Calculated properties

At the transition-state theory on HSE06-D3(BJ)//r2SCAN+rVV10 level, the reaction O-H* + Hf(OtBu)4 → O-Hf(OtBu)3* + tBuOH (Hf(OtBu)4 = tetrakis(tert-butoxo)hafnium) at a full inhibitor layer of trimethoxy(propyl)silane (bound by Si(nPr)(OMe)3 + H* → SiC5H13O2* + CH4O; 2.8 per nm²) on amorphous SiO$_{2}$ with 4.1 OH/nm² (at a gas pressure of 10 Pa, in a 1.45 nm² simulation cell) (remark: not checked against measurements; from a constrained structure, not a true saddle; one patch of a glass that a learned potential made; the slab has a lower form; with estimated vibrations) shows an Arrhenius activation energy for reaction from the adsorbed state (250 °C) of 5.05 eV, a log10 k$_{fwd}$ (k$_{fwd}$ in s⁻¹, adsorbed reactant) at 250 °C of -39.9 and a lg of the reactive collision probability at the surface at 250 °C of -53.3.
According to transition-state theory on HSE06-D3(BJ)//r2SCAN+rVV10, the reaction O-H* + HfCl4 → O-HfCl3* + HCl at a full inhibitor layer of (dimethylamino)trimethylsilane (bound by SiMe3(NMe2) + H* → SiC3H9* + C2H7N; 2.7 per nm²), less one molecule per cell, on amorphous MoO3 with 4.1 OH per nm² (a model of molybdenum's native oxide) (1.46 nm² cell, gas at 10 Pa) (remark: not checked against measurements; a surface atom is drawn up, over an unknown barrier; an unconfirmed saddle; one patch of a glass that a learned potential made; with estimated vibrations) has an Arrhenius activation energy for reaction from the adsorbed state (250 °C) of 0.68 eV, a log10 k$_{fwd}$ (k$_{fwd}$ in s⁻¹, adsorbed reactant) at 250 °C of 6.6 and a lg of the reactive collision probability at the surface at 250 °C of -0.9.
According to transition-state theory on rev-vdW-DF2//r2SCAN+rVV10, the reaction Ru(EtCp)(NC4H4) → C11H12NRu* + H* (by C-H scission; Ru(EtCp)(NC4H4) = (ethylcyclopentadienyl)(pyrrolyl)ruthenium) on W(110) (clean surface) (at a gas pressure of 10 Pa, in a 1.13 nm² simulation cell) (remark: this method missed its lab check on sticking probabilities; crowded by its periodic images; the adsorbed molecule has a nearly broken bond; with estimated vibrations) has an Arrhenius activation energy for reaction from the adsorbed state (250 °C) of 1.22 eV and a log10 k$_{fwd}$ (k$_{fwd}$ in s⁻¹, adsorbed reactant) at 250 °C of 1.2.
According to transition-state theory on optB88-vdW//r2SCAN+rVV10, the reaction Hf(NMe2)4 → Hf(NMe2)3* + NMe2* (Hf(NMe2)4 = tetrakis(dimethylamido)hafnium) at a full inhibitor layer of aniline (bound by aniline → C6H6N* + ½ H2; 2.0 per nm²), less one molecule per cell, on Co(0001) (clean surface) (at a gas pressure of 10 Pa, in a 1.47 nm² simulation cell) (remark: not checked against measurements; from a constrained structure, not a true saddle; the top may be a constrained point on the way into the layer; with estimated vibrations) has an Arrhenius activation energy for reaction from the adsorbed state (250 °C) of 0.12 eV, a log10 k$_{fwd}$ (k$_{fwd}$ in s⁻¹, adsorbed reactant) at 250 °C of 10.9, a log10 of the rate constant of the reverse reaction in s⁻¹ at 250 °C of 9.3 and a log10 of the forward turnover frequency in s⁻¹ at 250 °C, neglecting the reverse reaction of 4.1.
At the transition-state theory on rev-vdW-DF2//r2SCAN+rVV10 level, the reaction Si-H* + PCl3 → Si-Cl* + PHCl2 on (110)-oriented silicon terminated with one hydrogen per topmost surface atom (at a gas pressure of 10 Pa, in a 1.25 nm² simulation cell) (remark: this method missed its lab check on sticking probabilities) shows an Arrhenius activation energy for reaction from the adsorbed state (250 °C) of 1.76 eV, a log10 k$_{fwd}$ (k$_{fwd}$ in s⁻¹, adsorbed reactant) at 250 °C of -4.8, a log10 of the rate constant of the reverse reaction in s⁻¹ at 250 °C of -9.6 and a lg of the reactive collision probability at the surface at 250 °C of -18.8.
According to transition-state theory on r2SCAN+rVV10, the reaction Ru(tmm)(CO)3 → Ru(tmm)(CO)2* + CO* (Ru(tmm)(CO)3 = tricarbonyl(trimethylenemethane)ruthenium) at a full inhibitor layer of trimethoxy(propyl)silane (bound by Si(nPr)(OMe)3 → SiC6H15O3* + ½ H2; 1.8 per nm²), less one molecule per cell, on Pt(111) (clean surface) (at a gas pressure of 10 Pa, in a 1.67 nm² simulation cell) (remark: not checked against measurements; with estimated vibrations) has an Arrhenius activation energy for reaction from the adsorbed state (250 °C) of 0.34 eV, a log10 of the prefactor of the reaction from the adsorbed state in s⁻¹ at 250 °C of 13.1, a log10 k$_{fwd}$ (k$_{fwd}$ in s⁻¹, adsorbed reactant) at 250 °C of 9.8, a log10 of the rate constant of the reverse reaction in s⁻¹ at 250 °C of 9.4 and a log10 of the forward turnover frequency in s⁻¹ at 250 °C, neglecting the reverse reaction of 4.2.
According to transition-state theory on optB88-vdW//r2SCAN+rVV10, the reaction [C4H7O2]* + HfCp(NMe2)3 → NMe2* + [C4H7O2]Hf(C5H5)(NMe2)2* (HfCp(NMe2)3 = (cyclopentadienyl)tris(dimethylamido)hafnium) at a full inhibitor layer of butanoic acid (bound by nPrCOOH + OH* → C4H7O2* + H2O; 5.0 per nm²) on amorphous HfO$_{2}$ with 6.7 OH/nm² (at a gas pressure of 10 Pa, in a 1.19 nm² simulation cell) (remark: not checked against measurements; from a constrained structure, not a true saddle; one patch of a glass that a learned potential made; with estimated vibrations) has an Arrhenius activation energy for reaction from the adsorbed state (250 °C) of 4.18 eV, a log10 k$_{fwd}$ (k$_{fwd}$ in s⁻¹, adsorbed reactant) at 250 °C of -32.2 and a lg of the reactive collision probability at the surface at 250 °C of -42.2.
According to transition-state theory on rev-vdW-DF2//r2SCAN+rVV10, the reaction [C6H5S]* + Mo(CO)6 → [C6H5S]Mo(CO)5* + CO at a full inhibitor layer of benzenethiol (bound by PhSH + OH* → C6H5S* + H2O; 2.7 per nm²) on amorphous Al2O3 with 7.2 OH per nm² (1.11 nm² cell, gas at 10 Pa) (remark: not checked against measurements; from a constrained structure, not a true saddle; one patch of a glass that a learned potential made; the slab has a lower form; with estimated vibrations) has an Arrhenius activation energy for reaction from the adsorbed state (250 °C) of 1.37 eV, a log10 k$_{fwd}$ (k$_{fwd}$ in s⁻¹, adsorbed reactant) at 250 °C of -0.9, a log10 of the rate constant of the reverse reaction in s⁻¹ at 250 °C of 6.4 and a lg of the reactive collision probability at the surface at 250 °C of -11.2.
According to transition-state theory on rev-vdW-DF2//r2SCAN+rVV10, the reaction N-H* + HfCl4 → N-HfCl3* + HCl at a full inhibitor layer of dichlorodimethylsilane (bound by SiMe2Cl2 + H* → SiC2H6Cl* + HCl; 2.6 per nm²), less one molecule per cell, on amorphous Si$_{3}$N$_{4}$, surface groups: 4.3 NH$_{2}$/nm² + 4.3 NH/nm² (at a gas pressure of 10 Pa, in a 1.16 nm² simulation cell) (remark: not checked against measurements; from a constrained structure, not a true saddle; its edge-sharing tetrahedra may be unusually reactive; one patch of a glass that a learned potential made; the products lie above the transition state; the slab has a lower form; with estimated vibrations) has an Arrhenius activation energy for reaction from the adsorbed state (250 °C) of 1.06 eV, a log10 k$_{fwd}$ (k$_{fwd}$ in s⁻¹, adsorbed reactant) at 250 °C of 2.9 and a lg of the reactive collision probability at the surface at 250 °C of -3.0.
According to transition-state theory on optB88-vdW//r2SCAN+rVV10, the reaction O-H* + Ru(acac)3 → O-Ru(acac)2* + Hacac (Ru(acac)3 = tris(acetylacetonato)ruthenium) on amorphous Ta2O5 with 4.7 OH per nm² (1.27 nm² cell, gas at 10 Pa) (remark: r2SCAN+rVV10 missed its lab check on sticking probabilities; crowded by its periodic images; one patch of a glass that a learned potential made; the slab has a lower form) has an Arrhenius activation energy for reaction from the adsorbed state (250 °C) of 1.70 eV, a log10 k$_{fwd}$ (k$_{fwd}$ in s⁻¹, adsorbed reactant) at 250 °C of -2.8, a log10 of the rate constant of the reverse reaction in s⁻¹ at 250 °C of 0.5 and a lg of the reactive collision probability at the surface at 250 °C of -4.9.
At the transition-state theory on r2SCAN+rVV10 level, the reaction Ru(chd)(CO)3 → C9H7O3Ru* + H* (by C-H scission; Ru(chd)(CO)3 = tricarbonyl(1,3-cyclohexadiene)ruthenium) at a full inhibitor layer of bis(dimethylamino)dimethylsilane (bound by SiMe2(NMe2)2 → SiC6H17N2* + ½ H2; 1.9 per nm²) on Ru(0001) (clean surface) (at a gas pressure of 10 Pa, in a 1.57 nm² simulation cell) (remark: not checked against measurements; an unconfirmed saddle; the inhibitors move aside, over an unknown barrier; with estimated vibrations) shows an Arrhenius activation energy for reaction from the adsorbed state (250 °C) of 0.84 eV, a log10 of the prefactor of the reaction from the adsorbed state in s⁻¹ at 250 °C of 10.2, a log10 k$_{fwd}$ (k$_{fwd}$ in s⁻¹, adsorbed reactant) at 250 °C of 2.2 and a lg of the reactive collision probability at the surface at 250 °C of -11.2.
At the transition-state theory on r2SCAN+rVV10 level, the reaction MoO2Cl2 → MoO2Cl* + Cl* at a full inhibitor layer of diethyl sulfide (bound by Et2S → C2H5S* + C2H5*; 2.2 per nm²) on clean TiN(100) surface (at a gas pressure of 10 Pa, in a 1.78 nm² simulation cell) (remark: not checked against measurements; its electronic state is in doubt; with estimated vibrations) shows an Arrhenius activation energy for reaction from the adsorbed state (400 °C) of 1.08 eV, a log10 of the prefactor of the reaction from the adsorbed state in s⁻¹ at 400 °C of 13.2, a log10 k$_{fwd}$ (k$_{fwd}$ in s⁻¹, adsorbed reactant) at 400 °C of 5.1, a log10 of the rate constant of the reverse reaction in s⁻¹ at 400 °C of 2.4 and a log10 of the forward turnover frequency in s⁻¹ at 400 °C, neglecting the reverse reaction of 4.1.
At the transition-state theory on r2SCAN+rVV10 level, the reaction HfCl4 → HfCl3* + Cl* at a full inhibitor layer of 3-hexyne (bound by hexyne → C6H9* + H*; 2.6 per nm²), less one molecule per cell, on clean C54-TiSi$_{2}$(001) surface (at a gas pressure of 10 Pa, in a 1.57 nm² simulation cell) (remark: not checked against measurements; from a constrained structure, not a true saddle; the slab has a lower form; with estimated vibrations) shows an Arrhenius activation energy for reaction from the adsorbed state (250 °C) of 1.05 eV, a log10 of the prefactor of the reaction from the adsorbed state in s⁻¹ at 250 °C of 13.1, a log10 k$_{fwd}$ (k$_{fwd}$ in s⁻¹, adsorbed reactant) at 250 °C of 3.0, a log10 of the rate constant of the reverse reaction in s⁻¹ at 250 °C of 8.2 and a log10 of the forward turnover frequency in s⁻¹ at 250 °C, neglecting the reverse reaction of 3.0.
According to transition-state theory on rev-vdW-DF2//r2SCAN+rVV10, the reaction Ru(EtCp)2 → C14H17Ru* + H* (by C-H scission, and then H2O leaves to the gas; Ru(EtCp)2 = bis(ethylcyclopentadienyl)ruthenium) at a full inhibitor layer of ethanol (bound by EtOH + OH* → C2H5O* + H2O; 5.6 per nm²), less one molecule per cell, on Cu2O(100) with 5.6 bridging OH per nm² (a model of copper's native oxide) (1.43 nm² cell, gas at 10 Pa) (remark: not checked against measurements; from a constrained structure, not a true saddle; the highest top is that of the by-product's leaving; with estimated vibrations) has an Arrhenius activation energy for reaction from the adsorbed state (250 °C) of 1.77 eV, a log10 k$_{fwd}$ (k$_{fwd}$ in s⁻¹, adsorbed reactant) at 250 °C of -3.0 and a lg of the reactive collision probability at the surface at 250 °C of -16.8.
At the transition-state theory on optB88-vdW//r2SCAN+rVV10 level, the reaction Ru(EtCp)2 → C14H17Ru* + H* (by C-H scission, and then H2O leaves to the gas, taking the surface's OH with it; Ru(EtCp)2 = bis(ethylcyclopentadienyl)ruthenium) on native cobalt oxide, modelled as wurtzite CoO(0001) with 5.7 bridging OH/nm² (at a gas pressure of 10 Pa, in a 1.40 nm² simulation cell) (remark: r2SCAN+rVV10 missed its lab check on sticking probabilities; an approximate top, which may be no true saddle; other bonds change too; this method nearly closes the oxide's gap) shows an Arrhenius activation energy for reaction from the adsorbed state (250 °C) of 0.78 eV, a log10 k$_{fwd}$ (k$_{fwd}$ in s⁻¹, adsorbed reactant) at 250 °C of 5.3, a log10 of the rate constant of the reverse reaction in s⁻¹ at 250 °C of 8.3 and a lg of the reactive collision probability at the surface at 250 °C of -3.8.
According to transition-state theory on rev-vdW-DF2//r2SCAN+rVV10, the reaction [C6H6N]* + Hf(MeCp)2Me(OMe) → Me* + [C6H6N]Hf(MeCp)2(OMe) (Hf(MeCp)2Me(OMe) = methoxo(methyl)bis(methylcyclopentadienyl)hafnium) at a full inhibitor layer of aniline (bound by aniline → C6H6N* + ½ H2; 5.4 per nm²) on Cu(111) (clean surface) (at a gas pressure of 10 Pa, in a 1.48 nm² simulation cell) (remark: not checked against measurements; a surface atom is drawn up, over an unknown barrier; an inhibitor lifts off the surface, over an unknown barrier; from a constrained structure, not a true saddle; its electronic state is in doubt; with estimated vibrations) has an Arrhenius activation energy for reaction from the adsorbed state (250 °C) of 2.46 eV, a log10 k$_{fwd}$ (k$_{fwd}$ in s⁻¹, adsorbed reactant) at 250 °C of -12.2 and a lg of the reactive collision probability at the surface at 250 °C of -26.7.